Q: What does DFT (PBEsol) give for Hf₃ScN₄ (No. 221)?
A: The density is 11.69 g/cm³, the energy above competing phases is -1 meV/atom and the states at Fermi level is 0.26 per eV per atom.

Task: estimate the r2SCAN meta-GGA result for Ga₁₅NiCu₁₆Se₂₄S₈ (No. 1).
Answer: density 5.32 g/cm³, energy above competing phases 6 meV/atom, cohesive energy 3.61 eV/atom and states at Fermi level 0.00 per eV per atom

Q: What does r2SCAN+rVV10 give for AgPbBiTe3 (P3m1)?
A: The density is 8.14 g/cm³, the energy above competing phases is 28 meV/atom and the cohesive energy is 2.99 eV/atom.

Q: What does r2SCAN+rVV10 give for Ag2CdSnSeS3 (Pc)?
A: The density is 5.17 g/cm³, the energy above competing phases is 20 meV/atom and the cohesive energy is 3.31 eV/atom.

Task: estimate the r2SCAN meta-GGA result for FeMn₂GeN (No. 123).
Answer: density 6.86 g/cm³, energy above competing phases 90 meV/atom, cohesive energy 4.22 eV/atom and states at Fermi level 0.34 per eV per atom

Q: What does vdW-DF3-opt2 give for strontium (No. 225)?
A: The density is 2.81 g/cm³, the energy above competing phases is 0 meV/atom and the states at Fermi level is 1.03 per eV per atom.
In the lab, Sr (Fm-3m) shows a density of 2.58 g/cm³ (fcc, 298 K, marked uncertain).

Task: estimate the r2SCAN meta-GGA result for Rh₄Sc₂CaGe₃ (No. 115).
Answer: density 7.08 g/cm³, energy above competing phases 285 meV/atom, cohesive energy 5.03 eV/atom and states at Fermi level 0.57 per eV per atom

Q: What does r2SCAN+rVV10 give for magnesium metastannate (No. 63)?
A: The density is 5.93 g/cm³, the energy above competing phases is 147 meV/atom and the cohesive energy is 4.98 eV/atom.